Computed values

r2SCAN predicts that cubic H6 In1 Li1 Rb2 (space group Fm-3m, No. 225) has an energy separation ΔE to the next valence band of 1.61 eV. r2SCAN gives hexagonal Ho5 In3 (space group P63/mcm, No. 193) an unscreened Drude plasma energy of 1.74 eV, a minimum Drude plasma frequency over polarization directions of 1.65 eV, a lowest plasmon frequency of 12.63 eV, a LSPR quality factor −ε′/ε″ (λ = 633 nm) of 0.12, a solar energy absorption of an opaque layer of 46 % and a daylight transmittance of a 10 nm film of 32 %. r2SCAN predicts that Pt3Ge (space group Cmcm) has a Pt 5d partial density of states at the Fermi level per eV per Pt atom of 0.39, a Ge 4s partial density of states at the Fermi level per eV per Ge atom of 0.11 and a Ge 4p partial density of states at the Fermi level per eV per Ge atom of 0.18. r2SCAN+rVV10 predicts that Sr2CaSe3 (space group Immm) has a hole effective mass along [010] of 0.75 mₑ, a mh* (∥ a) of 0.82 mₑ and a mh* (∥ c) of 0.83 mₑ. r2SCAN gives tetragonal Al1 Ca1 Ga3 (space group I4mm, No. 107) a minimum Ga–Al interatomic distance of 2.48 Å and a minimum Ca–Ga interatomic distance of 3.28 Å. r2SCAN+rVV10 gives tetragonal Cu1 In2 Mn1 Se4 (space group I-42m, No. 121) a bulk modulus of 48 GPa. r2SCAN gives cubic Ba2 Mg1 Nb1 O6 (space group Fm-3m, No. 225) a total magnetic moment per atom of 0.10 μB per atom. r2SCAN gives triclinic Mo1 Nb2 Ta2 Ti4 (space group P-1, No. 2) an unscreened Drude plasma energy of 3.92 eV, a minimum Drude plasma frequency over polarization directions of 3.62 eV, a lowest plasmon frequency of 9.99 eV, a LSPR quality factor −ε′/ε″ (λ = 633 nm) of 0.24, a solar energy absorption of an opaque layer of 36 % and a daylight transmittance of a 10 nm film of 27 %. r2SCAN gives tetragonal Np1 O6 Pa1 Rb2 (space group P4/mmm, No. 123) an average Bader charge of Rb of 0.84 e, an average Bader charge of Pa of 2.96 e, an average Bader charge of Np of 2.67 e and an average Bader charge of O of -1.22 e. r2SCAN+SOC gives orthorhombic O6 Rb1 Ta1 W1 (space group Ima2, No. 46) a valence-band spin-splitting energy of 0.00 meV, a valence-band spin-splitting constant of 0.05 eV Å, a spin splitting ΔCB of 68 meV and a SOC-induced spin-splitting parameter α (conduction band) of 0.22 eV Å. r2SCAN+rVV10 predicts that monoclinic Se4 Y3 (space group C2/m, No. 12) has an unscreened Drude plasma energy of 2.12 eV, a minimum Drude plasma frequency over polarization directions of 0.81 eV, a lowest plasmon frequency of 16.42 eV, an interband absorption edge of 0.34 eV, a solar energy absorption of an opaque layer of 76 % and a daylight transmittance of a 10 nm film of 87 %. r2SCAN predicts that tetragonal Mg1 Sc2 Y1 (space group P4mm, No. 99) has an unscreened Drude plasma energy of 2.33 eV, a minimum Drude plasma frequency over polarization directions of 1.58 eV, a lowest plasmon frequency of 12.20 eV, a LSPR quality factor −ε′/ε″ (λ = 633 nm) of 0.02, a solar energy absorption of an opaque layer of 43 % and a daylight transmittance of a 10 nm film of 29 %.